Computed values

4H-SiC, Sn atom occupying a C lattice site (SnC), 4H polytype, hexagonal (h) C site, neutral by DFT-r2SCAN -> distance of the tin atom from its nominal lattice position 0.01 Å
solution equilibrium [WOF6]^2- + HF <=> [WF7(OH)]^2- with water as the solvent by DLPNO-CCSD(T)/CBS//B3LYP-D4 plus ωB97M-V/SMD solvation with no outer waters (remark: not checked against measurements, and ωB97M-V/SMD's mean absolute error on binding constants is 8.1 log units) -> log K value for the reaction at 25 °C -21.5
gaseous SiCl2(OMe)⁺, singlet, cation of: dichloro(methoxo)silicon by ωB97X-D3(BJ) -> ZPE 1.293 eV, ω_min (harmonic) 82 cm^-1, largest harmonic wavenumber 3222 cm^-1
LiPdAl2 in Fm-3m, r2SCAN structure by PBEsol + Boltzmann transport with a constant mean free path (remark: the same calculation in r2SCAN missed its lab check) -> ordinary Hall coefficient for ωcτ ≪ 1 at 295 K (RH < 0 for electrons) 2.27 ×10⁻¹⁰ m³/C
amorphous SiO2 with 4.1 OH per nm², reaction O-H* + HfCp(NMe2)3 → O-Hf(C5H5)(NMe2)2* + HNMe2 (HfCp(NMe2)3 = (cyclopentadienyl)tris(dimethylamido)hafnium) at a full inhibitor layer of butyltrihydroxysilane (bound by Si(nBu)(OH)3 + H* → SiC4H11O2* + H2O; 2.8 per nm²), 1.45 nm² cell by HSE06-D3(BJ)//r2SCAN+rVV10 (remark: not checked against measurements; one patch of a glass that a learned potential made; the slab has a lower form) -> reaction energy from the separated reactants to the adsorbed products 0.23 eV
Si2N2O with an amorphous structure, reaction Si-N + NH3 → Si-NH2 + H-N of one molecule with one Si-N bond, at one 1.76 Å bond picked for a low transition state, with the attacked Si bonded to 2 O and 2 N, and the leaving N to 3 Si at angles of 116° and 130° to the bond by PBE0-D3(BJ) on r2SCAN+rVV10 geometries (remark: the same calculation in r2SCAN+rVV10 missed its lab check on reaction energies; a learned potential made the glass) -> energy of reaction from the separated gas molecule and glass, negative when energetically favored -0.89 eV
Ru in P63/mmc, [0001]-oriented step edge on the (10-10) face, unreconstructed, terrace ending in a close pair of planes, one layer high, from the vicinal (2-1-10) surface with terraces 4.0 Å wide, lowest-energy edge termination in PBEsol, whose least coordinated atom is Ru with 7 neighbours by r2SCAN+rVV10 on rescaled PBEsol geometries (remark: run without spin, though a magnetic state lies lower; such dipoles came out smaller than the few measured ones) -> step-induced dipole moment μ per edge repeat (μ > 0 lowers the work function) 0.198 D
CH3O adsorbed on Rh(111) with a precoverage of 3.0 CH2CHCH2 nm⁻², 1.01 nm² cell by rev-vdW-DF2 -> net Bader charge of the adsorbate -0.46 e, ΔΦ_ads -0.18 eV, highest adsorbate normal-mode frequency (harmonic approximation) 2981 cm^-1
pristine Si(001)(2×1), band of the symmetric N-H stretch of NH2 bonded to Si (one mode per cell) at the reacting site after the step NH3(g) → NH2* + H* (at the two atoms of one dimer (bare Si and bare Si)), 2.4 nm² cell by rev-vdW-DF2 (remark: the product may have lower forms) -> bond length averaged over the stretching bonds 1.020 Å
gaseous bis(dimethylamino)dimethylsilane (SiMe2(NMe2)2), N atom (bonded to 2 C and Si; one of 2 alike), isolated molecule by PBEsol ΔSCF on r2SCAN+rVV10 geometries -> N 1s binding energy (referenced to the vacuum level, calibrated to one measured line) 403.81 eV, ΔEB(N 1s) relative to N bound to 3 H in NH3(g) -1.71 eV
cubic diamond (C), F substitutional (FC), charge 0, spin 3/2, about C3v symmetry, nucleus: C with 4 C at 1.54 to 1.55 Å, 2.52 Å from the atom with the most spin, mean of 3 alike by DFT-HSE06 (remark: a state with opposed spins is lower; not HSE06's ground state) -> carbon-13 contact hyperfine coupling 7.59 MHz, dipolar part of the ¹³C hyperfine interaction, (A∥ − A_iso)/2 -0.48 MHz, Voronoi spin population of the atom 0.021 electrons, integrated s spin density inside the atomic PAW sphere 0.003 electrons, l = 1 component of the spin population in the atom's PAW sphere 0.013 electrons
single gas-phase pair of neutral He and Mo atoms, lowest electronic state found, relative to the separate atoms by scalar-relativistic PBE0 (remark: not checked against measurements) -> energy relative to the separated atoms at R = 1.3 Å 5.921 eV, energy relative to the separated atoms at R = 1.4 Å 4.211 eV, energy relative to the separated atoms at R = 1.5 Å 2.938 eV, energy relative to the separated atoms at R = 1.6 Å 2.060 eV, energy relative to the separated atoms at R = 1.8 Å 1.090 eV, energy relative to the separated atoms at R = 2 Å 0.634 eV